Simulation summary

Mg2SiO4 [P-3m1] by rev-vdW-DF2 → computed lowest direct band-gap energy E_dir 4.816 eV; vs measured: Mg2SiO4 (forsterite, Pnma): band gap 8.4 eV (single crystal)